First-principles data

Q: What does r2SCAN meta-GGA give for InTa$_{2}$S$_{4}$ (indium tantalum sulfide) (Imm2, orthorhombic)?
A: The unscreened plasma energy of free electrons is 2.38 eV, the least unscreened plasma energy over polarisations is 0.34 eV, the lowest plasmon is 20.31 eV, the sunlight absorbed by an opaque piece is 68 %, the daylight through a 10 nm film is 52 % and the width of hyperbolic range is 0.48 eV.

Task: estimate the r2SCAN meta-GGA result for Zr$_{10}$Ga$_{3}$Sb$_{3}$ (zirconium gallium antimonide) (P-62m, hexagonal).
Answer: unscreened plasma energy of free electrons 2.46 eV, least unscreened plasma energy over polarisations 2.14 eV, lowest plasmon 16.85 eV, sunlight absorbed by an opaque piece 47 %, daylight through a 10 nm film 22 % and width of hyperbolic range 0.00 eV

Q: What does r²SCAN+rVV10 give for Y$_{2}$N (yttrium nitride) (P-3m1, trigonal)?
A: The unscreened plasma energy of free electrons is 2.50 eV, the least unscreened plasma energy over polarisations is 2.15 eV, the lowest plasmon is 12.43 eV, the sunlight absorbed by an opaque piece is 60 %, the daylight through a 10 nm film is 61 % and the width of hyperbolic range is 0.00 eV.

Task: estimate the r2SCAN meta-GGA result for FeCo5 (Cmmm).
Answer: unscreened plasma energy of free electrons 7.69 eV, least unscreened plasma energy over polarisations 7.18 eV, lowest plasmon 6.69 eV, plasmonic quality −ε1/ε2 at 633 nm 0.05, sunlight absorbed by an opaque piece 31 % and daylight through a 10 nm film 27 %

Q: What does r2SCAN meta-GGA give for intermetallic LaPtSn$_{3}$ (P2$_{1}$/m, monoclinic)?
A: The unscreened plasma energy of free electrons is 3.69 eV, the least unscreened plasma energy over polarisations is 2.59 eV, the lowest plasmon is 12.73 eV, the plasmonic quality −ε1/ε2 at 633 nm is 0.01, the sunlight absorbed by an opaque piece is 40 % and the daylight through a 10 nm film is 16 %.

Task: estimate the r2SCAN meta-GGA result for intermetallic NdZn$_{5}$ (P6/mmm, hexagonal).
Answer: unscreened plasma energy of free electrons 4.60 eV, least unscreened plasma energy over polarisations 4.30 eV, lowest plasmon 12.74 eV, sunlight absorbed by an opaque piece 41 %, daylight through a 10 nm film 18 % and width of hyperbolic range 0.00 eV

Task: estimate the r2SCAN meta-GGA result for intermetallic Pd$_{4}$PtSn (Cmmm, orthorhombic).
Answer: unscreened plasma energy of free electrons 4.49 eV, least unscreened plasma energy over polarisations 3.33 eV, lowest plasmon 21.55 eV, plasmonic quality −ε1/ε2 at 633 nm 0.42, sunlight absorbed by an opaque piece 35 % and daylight through a 10 nm film 23 %

Q: What does r2SCAN meta-GGA give for intermetallic Ca$_{2}$Pt$_{7}$ (R-3m, rhombohedral)?
A: The unscreened plasma energy of free electrons is 3.76 eV, the least unscreened plasma energy over polarisations is 2.97 eV, the plasmonic quality −ε1/ε2 at 633 nm is 0.55, the sunlight absorbed by an opaque piece is 33 %, the daylight through a 10 nm film is 23 % and the width of hyperbolic range is 0.00 eV.

Task: estimate the r2SCAN meta-GGA result for intermetallic YRuGa$_{5}$ (P4/mmm, tetragonal).
Answer: unscreened plasma energy of free electrons 4.96 eV, least unscreened plasma energy over polarisations 4.71 eV, lowest plasmon 14.83 eV, plasmonic quality −ε1/ε2 at 633 nm 0.02, sunlight absorbed by an opaque piece 42 % and daylight through a 10 nm film 25 %

Task: estimate the r2SCAN meta-GGA result for ThCoC$_{2}$ (thorium cobalt carbide) (Amm2, orthorhombic).
Answer: unscreened plasma energy of free electrons 3.02 eV, least unscreened plasma energy over polarisations 2.62 eV, lowest plasmon 16.03 eV, sunlight absorbed by an opaque piece 55 %, daylight through a 10 nm film 27 % and width of hyperbolic range 0.00 eV

Task: estimate the r2SCAN meta-GGA result for intermetallic EuPd$_{3}$ (Pm-3m, cubic).
Answer: unscreened plasma energy of free electrons 3.31 eV, lowest plasmon 9.86 eV, sunlight absorbed by an opaque piece 54 %, daylight through a 10 nm film 31 % and mean interband ε2 from 800 to 2500 nm 15

Task: estimate the r2SCAN meta-GGA result for intermetallic PdCuAu$_{2}$ (Fm-3m, cubic).
Answer: unscreened plasma energy of free electrons 7.18 eV, plasmonic quality −ε1/ε2 at 633 nm 0.66, sunlight absorbed by an opaque piece 30 %, daylight through a 10 nm film 34 % and mean interband ε2 from 800 to 2500 nm 14